Simulation summary

Calculations on S<sub>Se</sub>[0] (site 4 of 8) in TiSn<sub>4</sub>S<sub>2</sub>Se<sub>8</sub> [P3m1] (45-atom cell) with HSE06+D3 yield an average displacement of first-nearest-neighbor atoms away from the defect site of -0.024 angstrom and a maximum change in position of a host atom of 0.029 angstrom.
With MVS, we obtain for Ba2SiS5 [Cm] a harmonic average of the effective mass of holes over crystal directions of 1.016 mₑ.
Calculations on V<sub>Na</sub>[0] in NaSrAs [F-43m] (24-atom cell, from the pure elements) with SevenNet-0 (machine-learned potential) yield an energy of formation of 1.0 eV.
With PBEsol+DMFT, we obtain for the (001) ZrFe<sub>4</sub>Si<sub>2</sub> surface [P4<sub>2</sub>/mnm] (5.5 Å film) a long-time d-shell moment in the paramagnet (maximum over sites) of 2.002 Bohr magnetons and a maximum instantaneous local moment of a d shell of 2.451 Bohr magnetons.
With r2SCAN, we obtain for Nb<sub>Mo</sub> (site 3 of 5) in TaWMo<sub>14</sub> [P4/mmm] (1 in 28) a N(E) within ~0.4 eV of E<sub>F</sub> of 0.510 states/eV per atom.
With PBEsol, we obtain for the (100) surface of UNCl [P4/nmm] (15.3 Å film) (remark: doubtful) a N(E) within ~0.2 eV of E<sub>F</sub> of 1.833 states/eV per atom and a spin polarization near the Fermi level of 99.39 %.
With PBEsol, we obtain for a neutral Pd-on-Au antisite (next to 4 Au and 8 Pd) in Pd3Au4 [Immm] (35-atom cell, Au-rich) an energy of formation of 0.4 eV.
Calculations on the (100) surface of WRh [Pmma] (13.2 Å film) with r2SCAN yield an average distance from each atom to its closest neighbor of 2.639 angstrom, a film thickness measured between the outermost atomic centers of 11.07 angstrom and a min. internuclear distance of 2.597 angstrom.
With HSE06, we obtain for Al<sub>Zn</sub> (next to 4 Au, 4 Ir and 6 Zn) in Ir<sub>2</sub>AuZn<sub>3</sub> [P4/mmm] (1 in 12) (remark: doubtful) a N(E) within ~0.4 eV of E<sub>F</sub> of 0.177 states/eV per atom.
Calculations on Ga substituting for Zn (site 1 of 2) in Cd4Zn2STe5 [P1] (1 in 6) with r2SCAN yield a theoretical largest spacing between adjacent energy levels near the Fermi level of 0.807 eV and a theoretical energy of the lowest unoccupied state relative to the highest occupied state of 0.000 eV.
With PBEsol, we obtain for Si substituting for Sb in ScNi2Sb [Fm-3m] (1 in 8) a substitution energy E<sub>sub</sub> of -0.5 eV.
With LDA+U, we obtain for BaSrCd<sub>2</sub>Cr<sub>4</sub>O<sub>16</sub> [P-4m2] a theoretical band gap of 2.2 eV.
With HSE06, we obtain for Pb5S2I6 [C2/m] a theoretical band gap of 2.4 eV. When it is measured, the optical gap is 2.0 eV (approximate value, reflection spectra).
Calculations on a neutral Cu interstitial in Cs2NaVO4 [P21/m] (32-atom cell) with HISS yield a theoretical largest spacing between adjacent energy levels near the Fermi level of 3.410 eV, a theoretical energy of the lowest unoccupied state relative to the highest occupied state of 0.122 eV, a net magnetic moment of the simulation cell (spin only) of 1 Bohr magnetons and a largest atomic spin magnetic moment of 0.409 Bohr magnetons.
Calculations on MnFe<sub>3</sub>Co<sub>3</sub>Pt [P4mm] with PBEsol (remark: not the ground state) yield a unit cell dimension a of 3.571 angstrom and a c lattice constant of 7.276 angstrom.
With r2SCAN, we obtain for the (10-10) YRh<sub>4</sub>Ga<sub>2</sub>Al surface [R-3m] (5.0 Å film) a surface formation energy of 1.8 J/m^2.
With TPSS, we obtain for H<sub>i</sub>[0] in zinc diarsenide [I4<sub>1</sub>22] (24-atom cell, Zn-rich) (remark: doubtful: it includes the strain energy of another functional's geometry) an energy of formation of 1.2 eV.
Calculations on HfSTe [P2<sub>1</sub>/m] with r2SCAN+D3(BJ) yield a unit cell dimension a of 6.556 angstrom, a cell length b of 3.811 angstrom and a c lattice constant of 6.696 angstrom.
Calculations on the (100) Rb<sub>2</sub>HgGeSe<sub>4</sub> surface [I-4] (3.9 Å film) with mBEEF (remark: doubtful: it includes the strain energy of another functional's geometry) yield a surface formation energy of 0.2 J/m^2.
Calculations on V<sub>Na</sub>[0] (site 2 of 2) in KNa<sub>2</sub>ScBr<sub>6</sub> [R3] (40-atom cell) with PBEsol yield a net magnetic moment of the simulation cell (spin only) of 1 Bohr magnetons and a largest atomic spin magnetic moment of 0.096 Bohr magnetons.
With MACE-MPA-0 (machine-learned potential), we obtain for ordered Hf<sub>0.5</sub>Zr<sub>0.5</sub>Pt<sub>8</sub> [C2/m] a volume of 16 Å³ per atom.
Calculations on V<sub>La</sub>[0] (3-fold site) in La<sub>5</sub>Si<sub>2</sub>Te [Fmmm] (32-atom cell, from the pure elements) with HSE06 (remark: doubtful: it includes the strain energy of another functional's geometry) yield an energy of formation of 1.2 eV.
Calculations on Au2Ag3Cu2 [Cmmm] with PET-OMAD-S (machine-learned potential) (remark: without LO-TO splitting) yield a highest-frequency Γ mode without LO–TO splitting of 239 cm-1.
Calculations on Co<sub>2</sub>PdNi [P3m1] with LDA (remark: doubtful: it includes the strain energy of another functional's geometry) yield a formation energy from the elements of 0.1 eV atom⁻¹.